When a Sc–Zn defect pair (Sc_Ga–Zn_Ga) in wurtzite gallium nitride (charge 0, spin 1/2, about Cs symmetry, nucleus: Ga with 4 N at 1.91 to 1.95 Å, 3.82 Å from the atom with the most spin, mean of 2 alike) is calculated with r2SCAN on HSE06 geometries, the quadrupole coupling eQVzz/h of ⁶⁹Ga is -6.76 MHz and the net spin on the atom (in its Voronoi cell) is -0.001 electrons.